Simulation summary

C40 vanadium disilicide(11-20) surface (#180), 7.5 Å film by r2SCAN+D3(BJ) => E_surf 2.82 J/m²
Ti5Ge(0 1 0) surface (#65), 6.4 Å film by HSE06 hybrid DFT (remark: doubtful: it includes the strain energy of another functional's geometry) => E_surf 2.26 J/m²
CaZnAl(1 0 0) surface (#44), 4.5 Å film by BLYP (remark: doubtful: it includes the strain energy of another functional's geometry) => E_surf 0.81 J/m²
RuAgCu2 (P3m1), (11-20) surface, 8.0 Å film by HSE06 hybrid DFT (remark: doubtful: it includes the strain energy of another functional's geometry) => E_surf 1.40 J/m²
MnFeS3(0 1 0) surface (#11), 6.5 Å film by HSE06 hybrid DFT (remark: doubtful: it includes the strain energy of another functional's geometry) => E_surf 1.00 J/m²
ScZrIn(10-10) surface (#194), 17.3 Å film by rev-vdW-DF2 (remark: doubtful: it includes the strain energy of another functional's geometry) => E_surf 1.52 J/m²
SrGeOSe2(1 0 0) surface (#19), 4.6 Å film by HSE06 hybrid DFT => E_surf 0.32 J/m²
Fe2Co (P-3m1), (10-10) surface, 3.4 Å film by r2SCAN meta-GGA (remark: doubtful) => E_surf 2.81 J/m²